Calculated properties

corundum (Al₂O₃), Pt replacing Al (Pt_Al), charge -1, spin 1, about C3 symmetry, nucleus: O with 4 Al at 1.81 to 2.01 Å, 4.23 Å from the atom with the most spin, mean of 3 alike
functional: PBEsol on HSE06 geometries
a_iso(¹⁷O): -3.07 MHz
A_dip(¹⁷O) (A∥ = A_iso + 2A_dip): -0.56 MHz
net spin within the atom's Voronoi cell: 0.006 electrons

amorphous In-Ga-Zn oxide (In:Ga:Zn = 1:2:1), Zn atom (with a share of the trapped electrons; neighbours O at 2.00, 2.06 and 2.16 Å; nearest metal Zn at 2.53 Å; 6.23 Å from the defect) at interstitial H (charge -1; as a hydroxyl; nearest metals Ga at 2.5 Å, In at 2.7 Å, In at 3.0 Å, Ga at 3.1 Å and Zn at 3.1 Å)
functional: HSE06 on r2SCAN geometries
remark: such values missed their lab check; a learned potential made the glass; it may ionize in a larger cell; metals trap two of the electrons, and in HSE06 such forms are almost never as stable as charge +1
⁶⁷Zn quadrupolar coupling constant C_Q: 19.9 MHz
electric field gradient asymmetry parameter: 0.87

gaseous VEt4, name: tetraethylvanadium
functional: ωB97M-V//ωB97X-D3(BJ)
change in cation energy upon geometry optimization from the neutral structure (cation rearranges): -1.64 eV
negative-ion energy change on relaxing from the neutral's geometry: -0.46 eV

wz-ZnO with Ga and compensating vacancies on 8.33% and 4.17% of the cation lattice sites, respectively, zero pressure, single Zn₄₂Ga₄O₄₈ SQS realization, uniform (no nucleation or domain walls) switching through the layered hexagonal structure
functional: DFT-PBEsol
remark: not checked against measurements
energy barrier to polarisation reversal, ΔEb: 94.0 meV per formula unit
ΔE between final and initial polarization states, E_final − E_initial, with dopants kept on their original sites: 1.1 meV per formula unit

the gas-phase abstraction W(CH3)6 + H → W(CH2)(CH3)5 + H2
functional: ωB97M-V//ωB97X-D3(BJ)
remark: this method missed its lab check on activation energies
H(TS) − H(separated reactants) at 298 K on the doublet (S = 1/2) surface: 21.6 kJ/mol

an extra O atom in amorphous ZrB2, mean over cells, no tunneling
functional: PBEsol + harmonic transition-state theory on rescaled r2SCAN geometries and vibrations
remark: not checked against measurements; a most stable site has a host atom moved to another place, and a lower one may have been missed; mostly host atoms move at a saddle, so the prefactor is poor; a cell of the glass isn't fully settled; the settled glass's own saddles weren't calculated, which makes the barrier unsure; for H in metallic glasses such barriers are mostly above the measured ones; a learned potential made the glass; may be off by several orders of magnitude
log₁₀(D/m² s⁻¹) at 25 °C: -50.3
log₁₀(D/m² s⁻¹) at 100 °C: -41.6
log₁₀(D/m² s⁻¹) at 400 °C: -26.0

a-In-Ga-O (cation ratio In:Ga = 3:1), O atom (bonded to 1 In and 2 Ga; 3.85 Å from the defect) at an O vacancy (charge 0; the missing O was bonded to 3 In and 1 Ga; nearest metals Ga at 1.6 Å, In at 2.0 Å, In at 2.3 Å, In at 2.7 Å and Ga at 3.4 Å)
functional: DFT-r2SCAN
remark: not checked against measurements; a learned potential made the glass; it may ionize in a larger cell; with the core hole its sign may differ
initial-state O 1s core-level shift (CLS) from the mean O binding energy in the defect-free film: 0.49 eV
change in the atom's initial-state O 1s binding energy on introducing the defect: 0.06 eV

bare monoclinic WO3(001), etch step ClF3(g) → ClF (on 1 O) + 2 F (each on 1 W) (ClF3 breaking its Cl-F bond), 1.08 nm² cell
functional: rev-vdW-DF2//r2SCAN+rVV10
remark: not checked against measurements
energy of the product relative to the separated reactants: -1.49 eV